DFT results

crystal & case & theory & result \\
\hline
delta-yttrium sulfide & mobile holes (h⁺) & HSE06 with spin–orbit coupling & thermoelectric power at room temperature and a carrier density of 1e+18 cm⁻³ 486 uV/K; thermoelectric power at room temperature and a carrier density of 1e+19 cm⁻³ 290 uV/K; thermoelectric power at room temperature and a carrier density of 1e+20 cm⁻³ 117 uV/K; thermoelectric power at room temperature and a carrier density of 1e+21 cm⁻³ 39 uV/K \\
cubic Laves phase ZrCo$_2$ & - & r²SCAN & phonon frequency ω of the mode with the highest Raman intensity 168 1/cm \\